[HSE06] Bi_Mo in free-standing monolayer 2H-MoTe₂ (remark: such sites, shapes and spins missed their lab check): nearest-neighbor distance of the Bi atom (to Te) in the +1 charge state = 2.97 angstrom, Bader charge of the Bi atom in charge state +1 = 0.79 e, nearest-neighbor distance of the Bi atom (to Te) in the 0 charge state = 2.99 angstrom, Bader charge of the Bi atom in charge state 0 = 0.82 e, nearest-neighbor distance of the Bi atom (to Te) in the -1 charge state = 2.96 angstrom, Bader charge of the Bi atom in charge state -1 = 0.84 e